DFT results

r²SCAN+rVV10//rev-vdW-DF2 run on decomposition of surface-bound cyclo[C(C(C)(CH2))CCHC(CH2)CHCH] to adsorbed cyclo[C(C(C)(CH2))CCC(CH2)CHCH] and adsorbed H over Ru(10-15) (remark: the same calculation in rev-vdW-DF2 missed its lab check) finished: activation energy (E_a) relative to the adsorbed reactant state = 0.44 eV
optB88-vdW//rev-vdW-DF2 run on decomposition of surface-bound MoO(OH)Br2 to surface-bound MoO2Br2 and hydrogen adatom on Mo(110) (remark: the same calculation in rev-vdW-DF2 missed its lab check) finished: activation energy (E_a) relative to the adsorbed reactant state = 0.55 eV